{"formula": "LiF", "sg": "Pnma", "xc": "TDDFT on the F centre (PBE0, in an embedded cluster)", "TDDFT mean energy of the F-centre absorption band [eV]": 4.85, "TD-DFT energy of the lowest component of the F-centre absorption band [eV]": 4.66, "TD-DFT splitting of the F-centre absorption band [eV]": 0.30}